Calculations on Cs2NaGaP2 (Ibam) with DFT (r2SCAN) (remark: without LO-TO splitting) yield an ω_max(Γ) of 286 cm^-1.
Calculations on Mg2WRe2O12 (C2/c) with DFT (r2SCAN) (remark: without LO-TO splitting) yield an ω_max(Γ) of 1041 cm^-1.
Calculations on delafossite AgTaN2 (R-3m) with r2SCAN+rVV10 (remark: without LO-TO splitting) yield an ω_max(Γ) of 756 cm^-1.
With DFT (r2SCAN), we obtain for monoclinic BaO10Sc2Si3 (P21/m, no. 11) (remark: without LO-TO splitting) an ω_max(Γ) of 1086 cm^-1.